Computed values

| crystal | space group | system | experiment | method | result |
|---|---|---|---|---|---|
| TiN (titanium nitride) | No. 194 | - | TiN (cubic (fcc), Fm-3m): density = 5.4 g/cm³ | PBEsol | mass per unit volume 5.47 g/cm3; N(EF) 0.40 per eV per atom |
| BeCaGe | No. 187 | - | - | r2SCAN+rVV10 | formation energy per atom -0.49 eV atom⁻¹ |
| B2F2O5Sc2 | No. 121 | - | - | r2SCAN | formation energy per atom -3.31 eV atom⁻¹ |
| AgAuBa2 | No. 38 | - | - | linear response in PBEsol | EPC constant λ 0.30 |
| ordered Sn0.5Si0.5F3 | No. 1 | - | - | PBEsol | cell volume per atom 13.7 Å³/atom |
| Cu2ScTl | No. 225 | - | - | isotropic Eliashberg theory in r2SCAN | isotropic Migdal–Eliashberg critical temperature 0.0 K |
| InPt2Y | No. 225 | - | - | PBEsol | net magnetic moment μ 0.00 Bohr magnetons per atom |
| O4PtTi | No. 109 | temperature: 300, grain: 20 | - | Boltzmann equation in PET-MAD (on a structure that the potential relaxed and DFT didn't) | κ-weighted median phonon MFP (MLIP, BTE, 300 K) 54.7 nm; average lattice thermal conductivity at 300 K for a grain size of 20 nm (BTE, machine-learning potential) 4.7 W/(m·K) |